Computed values

crystal & space group & theory & energy of mixing from SnO2 and SnS2 in the Pa-3 structure [meV/atom] \\
\hline
SnSO & P2$_1$3 & SevenNet-0 (machine-learned potential) & 29.59 \\